First-principles data

crystal  space group  case  observed  theory  result
cubic O3W  -  10 GPa  O3W (P21/c) at ambient pressure: band gap 2.75 eV  hybrid DFT (HSE06)  calculated E_gap 1.77 eV
double perovskite La2LiO6Ru  -  +1.2% biaxial strain parallel to (001)  -  hybrid DFT (HSE06)  net magnetic moment μ 0.30 μB per atom
rhombohedral Cl2F12KRb  R-3  -  -  DFT (r2SCAN)  atomic volume 14.4 Å³ per atom
orthorhombic ZrTi2Pd5 intermetallic  Imm2  -  -  PET-OMAD-S (machine-learned potential)  formation enthalpy -0.66 eV per atom
tetragonal CdTaNi2 intermetallic  P4/mmm  -  -  DFT (r2SCAN)  formation enthalpy -0.12 eV per atom
orthorhombic O4SiTi  Cmmm  -  -  rigid-ion Morse (force field)  softest optical mode frequency at q = 0 (negative if unstable) 38.25 cm-1
orthorhombic LaAuCu2 intermetallic  Amm2  -  -  SevenNet-l3i5 (machine-learned potential)  atomic volume 19.4 Å³ per atom
orthorhombic CoPd4In intermetallic  Cmmm  -  -  PET-OMat-S (machine-learned potential)  formation enthalpy -0.18 eV per atom